Calculated properties

With DFT (PBEsol), we obtain for BaIS (space group C2/m, no. 12) a calculated band gap E_g of 1.26 eV.

With TPSSh, we obtain for Na2LiTaS4 (sodium lithium tantalum sulfide) (space group P-42m, no. 111) (+2% uniaxial strain along [100]) a calculated band gap E_g of 4.02 eV.